formula & theory & remark & log10 of the solute's D in cm²/s \\
\hline
Sb dissolved in Ag at 425°C under −1.5 GPa & PBEsol barriers and modes in the five-frequency model & positive pressure is hydrostatic tension & -14.12 \\